Simulation summary

Calculations on AuCo₂Sn [No. 187] (opposite spins on successive (101̄0) layers) with PBEsol yield a calculated density of 11.18 g/cc and a ⟨d_NN⟩ of 2.456 Å.